{"compound": "Ca₇MnZr₈(BO₃)₁₆", "space_group": "No. 148", "method": "DFT (r2SCAN)", "incompressibility [GPa]": 125}
{"compound": "W2MnB2", "space_group": "P4/mbm", "method": "DFT (r2SCAN)", "incompressibility [GPa]": 313}
{"compound": "Sr3Ag4Si4", "space_group": "Immm", "method": "DFT (r2SCAN)", "incompressibility [GPa]": 64}
{"compound": "CaIn3", "space_group": "P63/mmc", "method": "r2SCAN+rVV10", "incompressibility [GPa]": 45}